Simulation summary

AlN [P6₃mc], ordered alloy with Ca substituting for 1 of 8 Al atoms, wurtzite structure, neutral Al7CaN8 cell of symmetry Cm, in shear on (10-10) along [-12-10], other stresses relaxed
functional: RPBE
remark: not checked against measurements; the structure may change to another form before the highest stress; the cell distorts with no load, and only one orientation of that was followed; earlier instabilities weren't tested
ideal shear strength (first peak of the true stress): 11.3 GPa
engineering shear strain at the peak stress: 21 %
change in the ideal shear strength from the pure host's: -37.0 %

Si [Fd3̄m], ordered alloy with Sn substituting for 1 of 8 Si atoms, neutral Si₇Sn supercell, space group P4̄3m, (111)[112̄] shear, all other stress components relaxed
functional: r2SCAN
remark: not checked against measurements; earlier instabilities weren't tested
ideal shear strength (first peak of the true stress): 7.39 GPa
engineering shear strain at the peak stress: 31.5 %
change in the ideal shear strength from the pure host's: -21.9 %